Formula & System & Theory & Remark & Result \\
\hline
amorphous SiO$_{2}$ slab bearing 4.1 OH per square nanometer of surface & band of the O-H stretch of weakly hydrogen-bonded OH bonded to Si (one mode per cell) at the reacting site after the step O-H* + SiCl4 → O-SiCl3* + HCl, computational cell 1.5 nm² in area & r²SCAN+rVV10 & such values missed their lab check in r2SCAN+rVV10; one small patch, and a learned potential made the glass; the product may have lower forms & harmonic wavenumber 3711 cm^-1; harmonic frequency ω of the deuterated analog (D for H) 2703 cm^-1 \\
Si(001)-2×1 with all other surface sites capped by H & band of the Ge-N stretch of NH2 bonded to Ge (mixed with the wag of NH2 bonded to Ge; the lower in wavenumber of 2 such; one mode per cell) at the reacting site after the step NH3(g) → NH2* + H* (at the two atoms of one dimer (bare Ge and bare Ge)), computational cell 2.4 nm² in area & GGA-PBEsol & the product may have lower forms & harmonic wavenumber 506 cm^-1 \\